Computed values

## Ta cluster (n = 4) deposited on α-cristobalite SiO2(101) with 4.9 Q³ (single) silanols per nm², best structure from the search, no reaction with the substrate
rev-vdW-DF2 results
remark: the same calculation in r2SCAN+rVV10 missed its lab check; rests on an intact structure that is metastable against reacting with the surface
energy per atom relative to the bulk metal: 3.43 eV
binding energy per atom against free atoms (positive if bound): 4.82 eV

## a 3-atom W cluster on Si(100)-(2×1), with one NH2 and one H on each dimer, and every NH2 on the same side of the row, lowest form found, including any reaction with the surface
r2SCAN+rVV10 results
remark: this method missed its lab check; an atom lies within the surface; it reacts with the surface, and a lower structure may well be missing
energy per atom relative to the bulk metal: 2.63 eV
binding energy per atom against free atoms (positive if bound): 5.72 eV